r²SCAN predicts that the Ca6 Cl1 N1 Sn2 (110) surface (space group Fm-3m, No. 225) has a surface formation energy of 0.81 J m⁻².

r²SCAN predicts that the Al1 Ga2 Lu1 (221) surface (space group Cmcm, No. 63) has a surface formation energy of 1.10 J m⁻².

r²SCAN+rVV10 predicts that the (103) surface of Zn4In2Te5 (space group I41/amd) has a surface formation energy of 0.38 J m⁻².

r²SCAN+rVV10 predicts that the Ag1 Cd1 Hg1 In1 S4 (230) surface (space group Pc, No. 7) has a surface formation energy of 0.50 J m⁻².

r²SCAN gives the chalcopyrite CaGeN2 (102) surface a surface formation energy of 1.61 J m⁻².

r²SCAN gives the B1 Be1 Mg1 N1 (0001) surface (space group P-3m1, No. 164) a surface formation energy of 1.59 J m⁻².

r²SCAN gives the (0001) surface of ScMg3Al5C6 (space group P31m) a surface formation energy of 1.23 J m⁻².

r²SCAN predicts that the Ag1 O2 Sc1 (20-21) surface (space group P6_3/mmc, No. 194) (remark: may be polar) has a surface formation energy of 1.12 J m⁻².

r²SCAN gives the (110) surface of Tl2Ta3NbO11 (space group C2221) a surface formation energy of 0.79 J m⁻².

r²SCAN gives the NiAs-type magnesium selenide (20-23) surface (space group P6_3/mmc, No. 194) a surface formation energy of 0.65 J m⁻².

r²SCAN predicts that the As6 Ga1 Li1 Si5 (11-23) surface (space group P31m, No. 157) has a surface formation energy of 0.50 J m⁻².

r²SCAN gives the Cu2 Rb2 S4 Ti1 (001) surface (space group P4_2/mcm, No. 132) (different surface termination) (remark: may be polar) a surface formation energy of 0.96 J m⁻².